## Cs3OCl [Pm-3m]
r2SCAN meta-GGA results
shear modulus: 9 GPa
elastic modulus: 22 GPa